Computed values

crystal	space group	system	functional	average nearest-neighbor distance ⟨dNN⟩ [Å]	vertical distance between the film's topmost and bottommost nuclei [Å]	smallest interatomic separation [Å]
PdRuP(110) slab	F-43m, no. 216	d_slab = 3.9 Å	DFT (r2SCAN)	2.333	2.233	2.296